First-principles data

Calculations on N in an interstitial position in ditungsten carbide (W2C) (space group P-31m, #162) (alternative low-energy site, N kicks out a host C atom and occupies its site, coordinated by 6 W and 1 C, 0.23 Å from the nearest ideal C position, with host C displaced off-lattice) with PBEsol on rescaled r²SCAN geometries (remark: not checked against measurements; the lowest interstitial has a host atom off its site, which may take a high barrier to reach) yield an energy above the r2SCAN most stable configuration, 6-fold W-coordinated N with host C shifted from its lattice positions, ZPE not included of 0.11 eV. Calculations on P in an interstitial position in trinickel silicide (Ni3Si) (space group Pm-3m, #221) (other low-energy P position, neighbors Ni ×8 and Si ×2, 1.01 Å to the nearest regular Ni lattice site, off-site host Ni) with r²SCAN+rVV10 on rescaled r²SCAN geometries (remark: not checked against measurements; the small cell strains the interstitial, raising its energy) yield an E − E_ref (no ZPE, ref. = most stable site in r2SCAN, with P adjacent to 6 Ni + 2 Si) of 0.04 eV. With r2SCAN meta-GGA, we obtain for interstitial Ar in Pd (space group Fm-3m) (another low site, Ar next to 6 Pd, host Pd displaced off the lattice sites, 1.38 Å from the nearest ideal Pd site) (remark: not checked against measurements; run without spin, though r2SCAN would give the crystal moments; the small cell strains the interstitial, raising its energy) an energy above the r2SCAN most stable configuration, 13-fold Pd-coordinated Ar with host Pd shifted from its lattice positions, ZPE not included of 0.08 eV. With r2SCAN meta-GGA, we obtain for P in an interstitial position in Al3Ni2 (space group P-3m1, #164) (alternative low-energy site, P kicks out a host Al atom and occupies its site, coordinated by 5 Ni and 4 Al, 0.19 Å from the nearest ideal Al position, with host Al displaced off-lattice) (remark: not checked against measurements) a ΔE without ZPE vs. the lowest-energy r2SCAN site (P next to 6 Ni and 4 Al, host Al off-lattice) of 0.15 eV. With r²SCAN+rVV10 on rescaled r²SCAN geometries, we obtain for Cl in an interstitial position in niobium trialuminide (NbAl3) (space group I4/mmm, #139) (other low-energy Cl position, neighbors Al ×5 and Nb ×1, 1.43 Å to the nearest regular Al lattice site, off-site host Al) (remark: not checked against measurements) an E − E_ref (no ZPE, ref. = most stable site in r2SCAN, with Cl adjacent to 5 Al + 1 Nb) of 0.00 eV. Calculations on interstitial Br in IrAl (space group Pm-3m) (another low site, Br next to 2 Al and 4 Ir, 1.57 Å from the nearest ideal Al site) with r²SCAN+rVV10 on rescaled r²SCAN geometries (remark: not checked against measurements; the real crystal is probably full of vacancies, unlike this ideal one; the small cell strains the interstitial, raising its energy) yield an E − E_ref (no ZPE, ref. = most stable site in r2SCAN, with Br adjacent to 2 Al + 4 Ir) of 0.01 eV. With PBEsol on rescaled r²SCAN geometries, we obtain for F in an interstitial position in zirconium carbide (ZrC) (space group Fm-3m, #225) (alternative low-energy site, F kicks out a host C atom and occupies its site, coordinated by 6 Zr and 1 C, 0.21 Å from the nearest ideal C position, with host C displaced off-lattice) (remark: not checked against measurements) a ΔE without ZPE vs. the lowest-energy r2SCAN site (F next to 6 Zr and 1 C, host C off-lattice) of 0.57 eV. With RPBE on rescaled r²SCAN geometries, we obtain for He in an interstitial position in tungsten (W) (space group Pm-3n, #223) (competing low-energy geometry, He–W coordination number 4, d(He–nearest ideal W site) = 1.61 Å) (remark: not checked against measurements) an energy relative to the most stable r2SCAN site (He with 4 W neighbors) excluding zero-point energy of 0.08 eV. With PBEsol on rescaled r²SCAN geometries, we obtain for He in an interstitial position in AlMo3 (space group Pm-3n, #223) (other low-energy He site, coordination shell 3 Mo + 1 Al, distance to nearest ideal Al position 1.68 Å) (remark: not checked against measurements) an E − E_ref (no ZPE, ref. = most stable site in r2SCAN, with He adjacent to 3 Mo + 2 Al) of 0.21 eV. With PBEsol on rescaled r²SCAN geometries, we obtain for C in an interstitial position in nickel monosilicide (NiSi) (space group Pnma, #62) (alternative low-energy site, C coordinated by 4 Si and 2 Ni, host Ni displaced off lattice sites, 0.78 Å from the nearest ideal Ni site) (remark: not checked against measurements) an E − E_ref (no ZPE, ref. = most stable site in r2SCAN, with C adjacent to 3 Si + 3 Ni) of 0.11 eV.